DFT results

crystal	space group	case	theory	net spin moment [μB/atom]
intermetallic Mn2Ir5Rh5	No. 47	applied [010]–[100] shear of +3%	GGA-PBEsol	0.31